Computed values

Task: estimate the RPBE result for NH on the bare ruthenium (0001) surface (molecular adsorption, coverage 0.99 nm⁻²).
Answer: shortest interfacial N-Ru bond, adsorbate N to substrate Ru 2.02 angstrom